Calculated properties

| Formula | Symmetry | System | Theory | D(E) averaged from about 0.4 eV below to about 0.4 eV above E<sub>F</sub> [states/eV per atom] |
|---|---|---|---|---|
| orthorhombic Hf<sub>4</sub>C<sub>3</sub>O | Cmmm | neutral C self-interstitial (C<sub>i</sub>), supercell of 32 atoms | GGA-PBEsol | 0.220 |